{"formula": "tetragonal CoTa2O6", "sg": "P4_2/mnm, #136", "case": "-0.75% [100] uniaxial strain", "xc": "RPBE", "maximum spin magnetic moment on a single atom [μ_B]": 2.588}
{"formula": "tetragonal BiFeO3", "xc": "rev-vdW-DF2", "maximum spin magnetic moment on a single atom [μ_B]": 3.658, "measured": "BiFeO3 (R3c): ordered moment 3.8 μB (for Fe, approximate)"}
{"formula": "monoclinic Na2VAlO4", "sg": "C2/m, #12", "case": "AFM, alternating (010) planes", "xc": "r²SCAN", "maximum spin magnetic moment on a single atom [μ_B]": 1.534}
{"formula": "rhombohedral Rb2MnW3O12", "sg": "R-3m, #166", "xc": "r²SCAN", "maximum spin magnetic moment on a single atom [μ_B]": 2.780}